{"compound": "Sn2GeTe4Se2", "system": "two-dimensional crystal", "method": "DFT (LDA)", "calculated band gap [eV]": 0.0}
{"compound": "TiSnS4", "system": "two-dimensional crystal", "method": "rSCAN", "calculated band gap [eV]": 0.3}